Simulation summary

compound	system	functional	minimum energy thermochemically required for the reaction at 0 K [eV]
gas-phase dissociative ionization e⁻ + HiPr-fmd → CH3CHNCHNHCH(CH3)2⁺ + CH3 + 2 e⁻	parent molecule: N,N'-diisopropylformamidine	ωB97M-V//ωB97X-D3(BJ)	8.74